Simulation summary

Compound, Symmetry, System, Method, Result
AuCuPd2, P4/mmm, -, WC, average DOS within approximately ±0.2 eV of the Fermi level 0.740 states/eV per atom; Fermi-surface average of vF 4.260 10⁵ m/s
NaPd2, Fd-3m, -, MS-PBEl, cell volume per atom 17.8 Å³/atom
Ba2SeH2, P-3m1, -, r2SCAN+D4, computed minimum direct band gap 2.666 eV
CdMgTeS, Pm, +3.6% shear strain between [001] and [010], r2SCAN meta-GGA, strain energy 1.418 meV per atom; τ 0.430 GPa
SiTe2, I-42d, -, HSE06 hybrid DFT, computed band gap 1.75 eV
TiMoSi, Fmmm, -, HSE06 hybrid DFT, computed band gap 0.00 eV
SnZn2Se4, I-42m, -, r2SCAN+D3(BJ), ΔHf -0.64 eV/atom
SrMgZn2HF7, Amm2, -, HSE06 hybrid DFT, cell volume per atom 13.0 Å³/atom
IST, I4/mmm, -, HSE06 hybrid DFT, ΔHf -0.27 eV/atom
ScY2ZnC, P4/mmm, -, WC, computed band gap 0.00 eV
AlZnNi3Ca, P2/m, -, HSE12s+SOC, cell volume per atom 15.0 Å³/atom
cubic boron arsenide, F-43m, +1.8% shear strain between [110] and [001], GFN1-xTB (tight binding), strain energy 2.036 meV per atom; τ 2.767 GPa
Sn2GePb5, Pm, +1.5% biaxial strain in the (001) plane, HSE03, average DOS within approximately ±0.2 eV of the Fermi level 0.156 states/eV per atom; strain energy 3.539 meV per atom; mean in-plane normal stress in the tension-positive convention 1.002 GPa
MoGa2Al, I4/mmm, -, PET-OMat-S (machine-learned potential), single-crystal elastic constant C11 136.5 GPa; single-crystal elastic constant C12 166.3 GPa; single-crystal elastic constant C13 72.45 GPa; single-crystal elastic constant C33 216.4 GPa; single-crystal elastic constant C44 52.03 GPa
aluminum phosphide, P-6m2, -, GFN1-xTB (tight binding), relative energy vs. the sphalerite-type polymorph 330.5 meV per atom
LaNa2CsI6, R3, -, LC-ωPBE, computed band gap 9.53 eV